Calculations on hexagonal GaZr2(10-10) [P6_3/mmc, hexagonal] (film thickness 8.3 Å) with LDA (remark: doubtful: it includes the strain energy of another functional's geometry) yield a surface energy of 2.2 J/m2.

With PBEsol, we obtain for LiTaCoGa [F-43m] an energy of formation of -0.3 eV/atom.

With PBEsol, we obtain for Zn_Ga (site 3 of 3) in orthorhombic AlAu3Ga4Y2 [C222, orthorhombic] (sublattice concentration 1/12) a substitution energy of 0.4 eV.

Calculations on a neutral Zr vacancy in LaZrGe [P4/nmm] (24-atom cell) with HSE06 yield a density of states within about 0.4 eV of the Fermi level of 0.892 states/eV per atom.